Simulation summary

transition-state theory on r2SCAN+rVV10 predicts that the etch step (*O)2SiCl2 + Cl2(g) → (*O)SiCl3 + *OCl (Cl2 breaking the Si-O back bond; once the site has reacted with 1 HCl) on hydroxylated (101) face of α-cristobalite (SiO2) bearing 4.9 Q³ silanols per nm² (periodic slab with a lateral area of 1.63 nm²) (remark: this method missed its lab check on barriers; a lower path may exist) has a log10 of the rate of crossing the barrier in s⁻¹ (from the gas at 1 Torr, per free site, 25 °C) of -40.9, a log10 of the rate of crossing the barrier in s⁻¹ (from the gas at 1 Torr, per free site, 250 °C) of -22.6, a log10 of the rate of crossing the barrier in s⁻¹ (from the gas at 1 Torr, per free site, 600 °C) of -12.8, a log10 of the rate constant of crossing the barrier in s⁻¹ (from the adsorbed state, 25 °C) of -36.8, a log10 of the rate constant of crossing the barrier in s⁻¹ (from the adsorbed state, 250 °C) of -16.1 and a log10 of the rate constant of crossing the barrier in s⁻¹ (from the adsorbed state, 600 °C) of -5.1.